r2SCAN meta-GGA predicts that Cs2ZrTe3 (#14) has a shear modulus of 4 GPa and a Young's modulus of 12 GPa. r2SCAN meta-GGA gives CaRu2H6 (#62) a shear modulus of 63 GPa and a Young's modulus of 158 GPa. r2SCAN meta-GGA gives Ca2Se7O16 (#1) a shear modulus of 12 GPa and a Young's modulus of 30 GPa. r²SCAN+U predicts that mullite-type SmMn2O5 has a shear modulus of 87 GPa and a Young's modulus of 223 GPa. r2SCAN meta-GGA gives HfFe4P12 (#204) a shear modulus of 134 GPa and a Young's modulus of 318 GPa. r²SCAN+U predicts that ZrW3O8 (P3m1) has a shear modulus of 111 GPa and a Young's modulus of 283 GPa. r²SCAN+D4 predicts that Cd2Te3I2Br2 (#164) has a shear modulus of 10 GPa and a Young's modulus of 25 GPa. r²SCAN+rVV10 predicts that NaCuIn2Te4 (#121) has a shear modulus of 11 GPa and a Young's modulus of 31 GPa. DFT (PBEsol) predicts that ScHfInN (#164) has a shear modulus of 79 GPa and a Young's modulus of 196 GPa. r2SCAN meta-GGA gives ordered TlAgTe0.5S0.5 (#11) a shear modulus of 11 GPa and a Young's modulus of 30 GPa. r2SCAN meta-GGA gives V3Co2PN (#227) a shear modulus of 163 GPa and a Young's modulus of 406 GPa. r²SCAN+U predicts that Cu2CdO4 (#13) has a shear modulus of 28 GPa and a Young's modulus of 74 GPa.